Calculated properties

ZrNbAlC (P-6m2), neutral C vacancy, 32-atom cell, from the pure elements / DFT (LDA) (remark: doubtful: it includes the strain energy of another functional's geometry) / defect formation energy 3.47 eV
MnCu₄Si₂S₇ (P1), neutral sulfur-site vacancy (site 4 of 4), 28-atom simulation cell, with respect to the elemental phases / DFT-PBEsol / defect formation energy 2.64 eV
WVNb₂C₃ (R3m), neutral vanadium-site vacancy, 28-atom simulation cell, with respect to the elemental phases / DFT (r2SCAN) / defect formation energy 3.76 eV
NiY₂Mg (P4/mmm), neutral magnesium-on-nickel antisite, 32-atom simulation cell, with respect to the elemental phases / DFT (r2SCAN) / defect formation energy 0.84 eV
TiHf₃C₂N₂ (P4/mmm), neutral carbon-site vacancy (next to 6 Hf), 32-atom simulation cell, with respect to the elemental phases / hybrid DFT (HSE06) (remark: doubtful: it includes the strain energy of another functional's geometry) / defect formation energy 2.02 eV
Sn₄Zn₃CuBa₂ (P4̄m2), neutral zinc-site vacancy (5-fold site), 30-atom simulation cell, with respect to the elemental phases / DFT (r2SCAN) (remark: doubtful) / defect formation energy 0.72 eV
SnGaHf₄N₂ (P6̄m2), neutral oxygen interstitial, 32-atom simulation cell, with respect to the elemental phases / DFT (r2SCAN) / defect formation energy -3.12 eV
ZnRhSb (F4̄3m), neutral antimony-site vacancy, 24-atom simulation cell, with respect to the elemental phases / r²SCAN+rVV10+SOC (remark: doubtful: it includes the strain energy of another functional's geometry) / defect formation energy 2.90 eV